ordered GeSe₀.₇₅S₀.₂₅ in P1̄, No. 2, Mg on the Ge site, at the 2i position of the ordered alloy, a site surrounded by 1 S and 2 Se atoms at 2.53 Å on average by HSE06 -> distance from the Mg atom to its nearest neighbour, S (charge 0) 2.46 Å, displacement of the Mg atom from the lattice site (charge 0) 0.16 Å